Formula, System, Method, Remark, Energy of the transition state relative to the neutral site alone and H2O in the gas [eV]
an O vacancy near the interface of amorphous La2O3 on amorphous SiO2, "1.2 Å into the amorphous SiO2 from interface 1, total charge 0, reaction: Si-Si + H2O → Si-OH + H-Si", DFT (r2SCAN), one path at one site in one model; a route with other bond changes is lower; not checked against measurements, 1.34